First-principles data

HSE06 run on PtNa2H8 (C2/m, no. 12) finished: theoretical direct gap E_g^dir = 5.69 eV, theoretical E_g^SOC = 5.35 eV, theoretical minimum direct band gap with spin-orbit coupling = 5.57 eV
r2SCAN run on AlRu5Ta4 (P4/mmm, no. 123) finished: ħω_p (intraband, unscreened) = 4.13 eV, lowest principal unscreened plasma frequency = 1.89 eV, lowest plasmon energy = 16.53 eV, solar energy absorption of an opaque layer = 44 %, T_lum (film thickness 10 nm) = 18 %, hyperbolic bandwidth = 0.15 eV
r2SCAN+U run on iron oxyfluoride (FeOF) (Pnma, no. 62) finished: effective mass of electrons = 8.70 m_e
r2SCAN+rVV10 run on SnCaSb2 (I4/mcm, no. 140) finished: interband ε_2 at 0.5 eV = 4.8, interband ε_2 at 0.75 eV = 4.6, interband ε_2 at 1 eV = 10, interband ε_2 at 1.25 eV = 17, interband ε_2 at 1.5 eV = 20, interband ε_2 at 2 eV = 25